Simulation summary

Task: estimate the r2SCAN meta-GGA result for a neutral V(Al) center in Nb3AlC2 (P63/mmc) (48-atom cell, chemical potentials of the pure elements).
Answer: E_f 3.25 eV

Task: estimate the DFT (PBE) result for the (110) L10 NiFe surface (7.1 Å thin film) (remark: doubtful).
Answer: spin polarization near the Fermi level -66.81 %

Task: estimate the DFT (PBEsol) result for the (11-20) surface of BAlAsSb (R3m) (7.7 Å film).
Answer: calculated E_gap 0.55 eV

Q: What does DFT (PBE) give for the (001) InTaS2Se2 surface (P21/c) (12.7 Å thin film)?
A: The EA is 5.53 eV.

When bulk GaP (sphalerite, F-43m) is measured, the band gap is 2.24 eV (298 K).
Q: What does DFT (PBEsol) give for the (110) cubic gallium(III) phosphide surface (11.7 Å thin film)?
A: The calculated E_gap is 1.12 eV.

Q: What does WC give for Pt2CuAl (P4/mmm)?
A: The density of electronic states g(E) within roughly 0.4 eV on either side of the Fermi level is 0.217 states/eV per atom.

Q: What does PBE+D3(BJ) give for a sheet of In2SeS (Cm) (2 layers) (remark: doubtful)?
A: The IP is 5.73 eV.

Q: What does DFT (PBE) give for a Ti(Ga) center in ordered Al0.75Ga0.25N (Pm-3m) (1 out of 4)?
A: The total magnetization of the cell is 1 μB and the maximum spin magnetic moment on a single atom is 0.681 μB.